CaHPO4·2H2O (Cc): calculated and measured properties

Density. Calculations give 2.4 g/cm³ with r2SCAN+rVV10. Measurements give 2.31 g/cm³ (288 to 298 K), 2.306 g/cm³ (monoclinic, 289.65 K), 2.317 g/cm³ (brushite) and 2.3 g/cm³ (298 K).

Bulk modulus. Calculations give 56.2 GPa with r2SCAN+rVV10. Measurements give 55 GPa (ultrasonic).

Formation energy. Calculations give -1.915 eV/atom with r2SCAN+rVV10. Measurements give -576 kcal/mol for CaHPO4(H2O)2, or -1.921 eV/atom (formation enthalpy, 298 K) and -2404 kJ/mol for CaHPO4(H2O)2, or -1.917 eV/atom (formation enthalpy, 298 K).